{"formula": "interstitial H at the metastable form of the coincidence interface of Al-terminated θ-CuAl2(001) with N-terminated WC-type TaN(0001)", "case": "interfacial solute density of one atom per 1.08 nm², 3:15 surface cells in coincidence at 15°, TaN side strained by 0.1% and -3.7%", "xc": "DFT (PBEsol)", "remark": "not checked against measurements; an idealized interface, with no sites tried inside the TaN; the clean interface may be only metastable; a lower structure may exist", "ground-state-site segregation energy from an interstitial site in bulk CuAl2 (negative if energetically favourable) [eV]": -0.47}